β-Si3N4(0001) with 6.0 OH and 6.0 NH per nm², reaction O-H* + Ru(C6H6)(chd) → O-Ru(chd)(C6H6·H)* (Ru(C6H6)(chd) = (benzene)(1,3-cyclohexadiene)ruthenium), 1.50 nm² cell / ωB97M-V//r2SCAN+rVV10 (remark: r2SCAN+rVV10 missed its lab check on barriers; a lower path may exist; the slab has a lower form) / activation barrier (from the adsorbed state): 1.85 eV / transition-state energy (relative to the separated reactants): 0.98 eV
hydroxylated α-cristobalite SiO2(101) (4.9 single silanols/nm²), reaction O-H* + Hf(MeCp)2Me(OMe) → O-Hf(MeCp)2Me* + MeOH (Hf(MeCp)2Me(OMe) = methoxo(methyl)bis(methylcyclopentadienyl)hafnium), 1.63 nm² cell / HSE06-D3(BJ)//r2SCAN+rVV10 (remark: r2SCAN+rVV10 missed its lab check on barriers) / activation barrier (from the adsorbed state): 0.39 eV / transition-state energy (relative to the separated reactants): -0.83 eV
TiN(111), with a full layer of O in the places of the next N, and H on one O in three, carrying the product of O-H* + MoCp2H2 → O-MoH(C5H5)2* + H2, reaction MoH(C5H5)2* + H2 → MoH2(C5H5)2* + H* (with that H on an atom that held the fragment), 0.93 nm² cell / optB88-vdW//r2SCAN+rVV10 (remark: not checked against measurements; a structure isn't fully relaxed; the precursor's own reaction is doubtful; the reference surface relaxed to a lower form) / activation barrier (from the adsorbed state): 1.00 eV / transition-state energy (relative to the separated reactants): 0.87 eV
Si(100)-(2×1) with two Cl per dimer, one on each dimer atom, reaction Cl* + HfCp(NMe2)3 → NMe2* + Hf(C5H5)Cl(NMe2)2 (HfCp(NMe2)3 = (cyclopentadienyl)tris(dimethylamido)hafnium), 1.18 nm² cell / rev-vdW-DF2//r2SCAN+rVV10 (remark: r2SCAN+rVV10 missed its lab check on barriers; a lower path may exist; an electron probably moves on adsorption) / activation barrier (from the adsorbed state): 1.24 eV